Calculated properties

Within DFT (r2SCAN), 99Ru Mössbauer spectroscopy of tetragonal RuPt<sub>5</sub> (space group P4/mmm) is found to have an isomeric shift of ruthenium referred to Ru metal of -0.24 mm/s, an electric quadrupole interaction parameter eQV_zz for ruthenium of -0.11 mm/s, a principal EFG component V<sub>zz</sub> at the Ru site of -1.45 ×10²¹ V/m² and a Ru quadrupolar asymmetry parameter η<sub>Q</sub> of 0.00. Within DFT (r2SCAN), 99Ru Mössbauer spectroscopy of trigonal Y<sub>7</sub>Ru<sub>6</sub>Sn<sub>23</sub> (space group P-3m1) is found to have an isomeric shift of ruthenium referred to Ru metal of -0.52 mm/s, an electric quadrupole interaction parameter eQV_zz for ruthenium of 0.22 mm/s, a principal EFG component V<sub>zz</sub> at the Ru site of 2.83 ×10²¹ V/m² and a Ru quadrupolar asymmetry parameter η<sub>Q</sub> of 0.32. Within r2SCAN+rVV10, 99Ru Mössbauer spectroscopy of triclinic C<sub>13</sub>H<sub>15</sub>Cl<sub>2</sub>NO<sub>3</sub>Ru (space group P-1) is found to have an isomeric shift of ruthenium referred to Ru metal of -0.65 mm/s, an electric quadrupole interaction parameter eQV_zz for ruthenium of 0.66 mm/s, a principal EFG component V<sub>zz</sub> at the Ru site of 8.51 ×10²¹ V/m² and a Ru quadrupolar asymmetry parameter η<sub>Q</sub> of 0.41. Within r2SCAN+rVV10, 99Ru Mössbauer spectroscopy of monoclinic Na<sub>3</sub>RuBr<sub>7</sub> (space group Cm) is found to have an isomeric shift of ruthenium referred to Ru metal of -0.48 mm/s, an electric quadrupole interaction parameter eQV_zz for ruthenium of 1.47 mm/s, a principal EFG component V<sub>zz</sub> at the Ru site of 18.9 ×10²¹ V/m² and a Ru quadrupolar asymmetry parameter η<sub>Q</sub> of 0.22.